Computed values

ωB97M-V//ωB97X-D3(BJ) run on the gas-phase dissociative electron attachment e⁻ + nBuNH2 → nPr + CH2NH2⁻, parent molecule: butylamine (remark: not checked against measurements) finished: 0 K thermochemical limit for the reaction = 3.96 eV